Calculated properties

1. AuAgCuIn [No. 156], neutral Ag vacancy (VAg), 36-atom simulation cell, with respect to the elemental phases: DFT-PBEsol formation energy 0.76 eV
2. FeRhPd [No. 129], (100) surface plane, 5.4 Å thin film: DFT-PBEsol DOS near EF (about ±0.2 eV) 1.193 states/eV per atom, degree of spin polarisation around EF -10.55 %, maximum site-projected spin moment 3.041 Bohr magnetons